First-principles data

ZnBaGe [Cmcm]
functional: r2SCAN+rVV10
calculated E_gap: 0.00 eV

SrH2CaO2BrCl [Cm]
functional: HSE
calculated E_gap: 6.01 eV

NiBaBr6 [R-3m]
functional: rSCAN
calculated E_gap: 0.00 eV

Al6Mn3V2Nb [Imm2]
functional: HSE
calculated E_gap: 0.46 eV